First-principles data

GLLB-SC predicts that Li2W2O7 [P-1] has a CBM effective mass of 3.94 m_e.
GGA-PBE predicts that HfS4Sn [No. 82] has a CBM effective mass of 0.62 m_e.
DFT-LDA gives orthorhombic germanium monosulfide a CBM effective mass of 0.19 m_e.
GGA-PBEsol gives Si3CO8 [C2] (-1.5% biaxial strain in the (001) plane) a CBM effective mass of 0.52 m_e.
WC predicts that BeMg3O4 [No. 121] has a CBM effective mass of 0.34 m_e.
r²SCAN predicts that BeCdSi2P4 [I-4] has a CBM effective mass of 0.34 m_e.
GGA-PBEsol predicts that O6PbSnSrTi [No. 99] (remark: doubtful) has a CBM effective mass of 0.70 m_e.
DFT-LDA predicts that CNNaO [No. 160] has a CBM effective mass of 0.65 m_e.
mBJ gives rhombohedral RbGeI3 [R3m] a CBM effective mass of 0.28 m_e.
GGA-PBEsol gives 4H-SiC [P63mc] (+2% biaxial strain in the (0001) plane) (remark: doubtful: the result may have an error that comes from the set-up or the analysis) a CBM effective mass of 0.34 m_e. Experimentally, unstrained SiC (4H, P63mc) has an electron mass of 0.36 m_e (300 K).
GGA-PBE gives BiPb2TaO6 [Pmm2] a CBM effective mass of 0.54 m_e.
DFT-LDA gives AlB3N4 [No. 44] (at p = 3 GPa) a CBM effective mass of 0.51 m_e.
mBJ predicts that Ga3AlIn2N6 [P31m] has a CBM effective mass of 0.22 m_e.
GGA-PBE gives ordered Sn0.2Si0.8C [No. 160] a CBM effective mass of 0.39 m_e.
AM05 gives cubic lead hafnate [No. 221] a CBM effective mass of 0.27 m_e.
r2SCAN+rVV10 gives a two-dimensional structure of Ge5Pb3S3Se5 a CBM effective mass of 0.54 m_e.
GGA-PBEsol predicts that NbO6Pb2Sc [No. 38] ((100) biaxial strain, ε = -4.5%) has a CBM effective mass of 1.20 m_e.
GGA-PBE predicts that InGa2AlO6 [Cm] (+1.6% biaxial strain in the (001) plane) has a CBM effective mass of 0.22 m_e.
GGA-PBEsol predicts that ordered Ge0.25Si0.75O2 [No. 10] (in the SnSi3O8 lattice) has a CBM effective mass of 0.38 m_e.
GGA-PBE gives zinc-blende aluminum phosphide a CBM effective mass of 0.33 m_e.
LAK predicts that beta-tridymite silica [No. 194] (+2.4% strain along the [11-20] axis, no transverse cell relaxation) has a CBM effective mass of 0.60 m_e. Experimentally, SiO2 (amorphous) has an electron mass of 0.5 m_e (film, tunnelling effective mass, thermally grown thin oxide, Fowler-Nordheim tunnelling).
GGA-PBE gives GeO8PbSiZr [No. 3] a CBM effective mass of 0.33 m_e.
mBJ gives Ga3AlSb4 [Pmm2] (remark: doubtful) a CBM effective mass of 0.15 m_e.
GGA-PBE predicts that C3GeSi2 [No. 186] ((11-20) biaxial strain, ε = -0.8%) has a CBM effective mass of 0.42 m_e.
vdW-DF2 predicts that Al2Ga2O8Sn [No. 12] (+2% biaxial strain parallel to (001), zero out-of-plane strain) has a CBM effective mass of 0.31 m_e.
GLLB-SC predicts that ordered Mg0.5Zn0.5O [No. 156] ((0001) biaxial strain, ε = +3%) has a CBM effective mass of 0.32 m_e.
GGA-PBEsol predicts that LiMnO2 (lithium manganese(III) oxide) [No. 70] ((001) biaxial strain, ε = -0.75%) (remark: doubtful) has a CBM effective mass of 1.72 m_e.
rev-vdW-DF2 predicts that MoSe2Te2W [No. 8] (-1.2% uniaxial strain parallel to [010]) has a CBM effective mass of 0.50 m_e.
DFT-LDA gives AlC2LiO6 [No. 148] a CBM effective mass of 1.06 m_e.
rev-vdW-DF2 predicts that Ge8SSe3Te4 [No. 6] (+2.4% uniaxial strain parallel to [010]) has a CBM effective mass of 0.33 m_e.
GGA-PBE predicts that Ba2O9SrZr3 [No. 164] has a CBM effective mass of 0.50 m_e.
GGA-PBEsol gives LaLuO6Sc2 [No. 155] a CBM effective mass of 0.65 m_e.